Computed values

hexagonal NaV3O6 in P-6, #174 by r²SCAN => formation energy from the elements -2.53 eV per atom
NbCuSiSb in P2 by r2SCAN+rVV10 => formation energy from the elements -0.32 eV per atom
VMn2Co3B3 in Pmma by r²SCAN => formation energy from the elements -0.41 eV per atom
rhombohedral LaMoN3 in R3c, #161 by r²SCAN => formation energy from the elements -1.10 eV per atom
monoclinic Te2S3 in C2, #5 by r2SCAN+rVV10 => formation energy from the elements 0.03 eV per atom
Ca2La2O5 in P-1 by r²SCAN => formation energy from the elements -3.42 eV per atom
tetragonal CuHgO2 in I4_1/a, #88 by r2SCAN+U => formation energy from the elements -0.60 eV per atom
rhombohedral Ba2MgC6O6N6 in R-3, #148 by r²SCAN => formation energy from the elements -1.32 eV per atom
triclinic Mg2MoSe3 in P-1, #2 by r2SCAN+rVV10 => formation energy from the elements -1.13 eV per atom
SrZr2O5 in C2/m by r²SCAN => formation energy from the elements -3.54 eV per atom
rhombohedral Co2ClF3 in R-3m, #166 by r2SCAN+U+rVV10 => formation energy from the elements -1.78 eV per atom
orthorhombic Al2SnSi2 in Pmm2, #25 by r²SCAN => formation energy from the elements 0.06 eV per atom
trigonal SrScIO6 in P312, #149 by r²SCAN => formation energy from the elements -2.09 eV per atom
CuIn2Si2N5 in Pnma by r²SCAN => formation energy from the elements -0.57 eV per atom
trigonal Fe2VS4 in P-3m1, #164 by r²SCAN => formation energy from the elements -0.76 eV per atom
WMo3N6 in R3 by r²SCAN => formation energy from the elements -0.35 eV per atom
Y2AgCuO4 in I4/mmm by r²SCAN => formation energy from the elements -2.25 eV per atom
Cr2SiSe5 in P21/m by r2SCAN+rVV10 => formation energy from the elements -0.69 eV per atom
rhombohedral Li2Sc3P3S in R3m, #160 by r²SCAN => formation energy from the elements -1.55 eV per atom
rhombohedral ScVAsSe2 in R3m, #160 by r2SCAN+rVV10 => formation energy from the elements -1.11 eV per atom
monoclinic SrP2Se6 in C2/m, #12 by r²SCAN => formation energy from the elements -0.54 eV per atom
monoclinic SrFe2SiO5 in Cc, #9 by r2SCAN+U => formation energy from the elements -2.44 eV per atom
monoclinic BaNi2TiO6 in Cm, #8 by r2SCAN+U => formation energy from the elements -2.17 eV per atom
tetragonal Zr2VSi in I4/mmm, #139 by r²SCAN => formation energy from the elements -0.31 eV per atom
triclinic Fe21Ti9O40 in P1, #1 by r2SCAN+U => formation energy from the elements -2.19 eV per atom
monoclinic Bi2NbO5 in P2, #3 by r2SCAN+rVV10 => formation energy from the elements -1.93 eV per atom
K2NiF4-type Sr2CrO4 by r²SCAN => formation energy from the elements -2.81 eV per atom
TbInSb2 in P3m1 by r2SCAN+rVV10 => formation energy from the elements -0.77 eV per atom
SnMo2Se5 in P21 by r2SCAN+rVV10 => formation energy from the elements -0.67 eV per atom
monoclinic PdIn2Se4 in P2_1/c, #14 by r2SCAN+rVV10 => formation energy from the elements -0.58 eV per atom
cubic Yb2Si in Fm-3m, #225 by r²SCAN => formation energy from the elements -0.54 eV per atom
monoclinic CaAlO2 in Pc, #7 by r²SCAN => formation energy from the elements -2.96 eV per atom